Calculated properties

Q: What does r2SCAN+SOC give for monoclinic RbAgBe₂F₆ in No. 15?
A: The r2SCAN Eg w/ SOC is 3.61 eV.

Task: estimate the r²SCAN result for Fr2RbPbF6 in Fm-3m.
Answer: average Bader volume per Fr atom 43.0 Å3, average Bader volume per Rb atom 24.0 Å3, average Bader volume per Pb atom 16.6 Å3 and average Bader volume per F atom 18.1 Å3

Q: What does r²SCAN give for trigonal Mg₃Rh₂Pt in No. 164?
A: The hyperbolic window width is 0.00 eV and the average interband dielectric loss factor ε″ over the 800–2500 nm band is 19.

Q: What does r2SCAN+rVV10 give for triclinic C₅H₉BrI₅N₅O in No. 2?
A: The ΔEf is -0.27 eV per atom.